Computed values

r2SCAN+rVV10 run on Pca2₁ ZrO2 with Y on 12.5% and Nb on 12.5% of the cation sites, stress-free, one quasi-random Zr24Y4Nb4O64 cell finished: volume per cation = 34.19 Å³, d_polar, anion average, referenced to fluorite sites = 0.282 Å
r2SCAN+rVV10 run on tetragonal (P42/nmc) Hf0.5Zr0.5O2 with Co on 6.25% of the cation sites and compensating vacancies on 3.12% of the O sites, stress-free, one quasi-random Hf15Zr15Co2O62 cell finished: volume per cation = 33.05 Å³, net cell spin moment with initial moments aligned parallel = 6 μ_B